Computed values

- ScAl5N6 (space group R3): r²SCAN calculated maximum bandgap in the neighbourhood of the Fermi energy 4.439 eV, calculated energy gap between occupied and unoccupied states 4.439 eV